DFT results

Na2InAcF8 in P2/m | r2SCAN | electrons per atom (filled shells, Ac 5f): 0.4 | band centre from the valence band top (filled shells, Ac 5f): -1.74 eV | electrons per atom (filled shells, F 2p): 5.6 | band centre from the valence band top (filled shells, F 2p): -1.49 eV